Calculated properties

Cu$_{2}$Se$_{3}$Si [Cmc2$_{1}$, orthorhombic] by DFT-r2SCAN -> calculated band-gap energy 0.9 eV
AuHg4 [I4/m] by r2SCAN+SOC -> calculated band-gap energy 0.0 eV